Simulation summary

Task: estimate the r2SCAN meta-GGA result for InGa4AlN6 (space group Pmm2).
Answer: harmonic mean of the directional hole effective masses 0.468 m_e and median photon energy hν for optical transitions 7.731 eV

Task: estimate the rVV10 result for CFN (space group No. 44).
Answer: average electron effective mass 0.79 m_e

Q: What does GGA-PBEsol give for Rb2TeCl4Br2 (space group No. 139) (uniaxially strained by -1.6% along [110])?
A: The harmonic mean of the directional hole effective masses is 1.274 m_e, the energy difference ΔE with respect to the unstrained lattice is 0.540 meV per atom and the applied uniaxial stress (σ > 0 for tension) is -0.226 GPa.

Q: What does HISS+SOC give for YCo2B2 (space group No. 70) (using the YIr2B2 cell parameters)?
A: The calculated energy gap is 0.00 eV.